Simulation summary

* AgCuHgZrS4 (I-4): PET-OMAD-S (machine-learned potential) shear modulus (Hill average) 13.70 GPa, Young's modulus (Hill average) 38.53 GPa, elastic constant C11 81.92 GPa, elastic constant C12 63.47 GPa, elastic constant C13 61.79 GPa, elastic constant C33 78.69 GPa
* monoclinic C4H3BrN2 (P21/c), at 2 GPa: rVV10 lowest optical phonon at the zone centre (negative if imaginary) 29.32 cm⁻¹